Calculated properties

formula	symmetry	case	method	result
Ag2Ni3SbO8	R-3m	4 GPa	GGA-PBEsol	lattice parameter a 5.910 Å; lattice constant c 15.31 Å; crystal density 6.900 g/cm^3; average distance from each atom to its closest neighbor 1.975 Å; shortest Ni nearest-neighbour distance 1.888 Å; longest Ni bond length in the first coordination shell 2.004 Å
W4Mo3	C2/m	-	PET-OMat-S (machine-learned potential)	enthalpy of formation -0.01 eV/atom